{"compound": "TcAg₁₂As₃Se₁₆", "space_group": "Cm", "method": "r²SCAN+rVV10", "formation energy per atom [eV atom⁻¹]": -0.08}
{"compound": "HfMgDy₂O₆", "space_group": "P2₁/c", "method": "DFT-r2SCAN", "formation energy per atom [eV atom⁻¹]": -3.68}
{"compound": "WTi₇CuLu₁₅O₄₀", "space_group": "P1", "method": "r²SCANh", "formation energy per atom [eV atom⁻¹]": -3.48}
{"compound": "RuSeS", "space_group": "P2₁3", "method": "DFT-r2SCAN", "formation energy per atom [eV atom⁻¹]": -0.59}
{"compound": "Na6TiO4(O2)2", "space_group": "P21/m", "method": "DFT-r2SCAN", "formation energy per atom [eV atom⁻¹]": -1.65}
{"compound": "GeW2Si3O14", "space_group": "P2", "method": "DFT-r2SCAN", "formation energy per atom [eV atom⁻¹]": -2.49}
{"compound": "B₂SO₆", "space_group": "R32", "method": "r²SCAN+rVV10", "formation energy per atom [eV atom⁻¹]": -1.92}
{"compound": "ZrO", "space_group": "C2/m", "method": "DFT-r2SCAN", "formation energy per atom [eV atom⁻¹]": -2.70}
{"compound": "InCs₂Br₅", "space_group": "Pnma", "method": "r²SCAN+rVV10", "formation energy per atom [eV atom⁻¹]": -1.59}
{"compound": "VBeLiO₄", "space_group": "R3", "method": "DFT-r2SCAN", "formation energy per atom [eV atom⁻¹]": -2.67}
{"compound": "HfAgCsTeS₂", "space_group": "P2₁/m", "method": "DFT-r2SCAN", "formation energy per atom [eV atom⁻¹]": -1.29}
{"compound": "Ti5S4", "space_group": "I4/m", "method": "DFT-r2SCAN", "formation energy per atom [eV atom⁻¹]": -1.42}
{"compound": "KSr16Bi7Sc7IO48", "space_group": "P-1", "method": "DFT-HSE06", "formation energy per atom [eV atom⁻¹]": -2.36}
{"compound": "CrSb₂O₆", "space_group": "C2/c", "method": "r²SCAN+U", "formation energy per atom [eV atom⁻¹]": -1.85}
{"compound": "NbMnMg₄N₆", "space_group": "C2", "method": "DFT-r2SCAN", "formation energy per atom [eV atom⁻¹]": -0.93}
{"compound": "W₂Si", "space_group": "P4/mmm", "method": "DFT-r2SCAN", "formation energy per atom [eV atom⁻¹]": -0.16}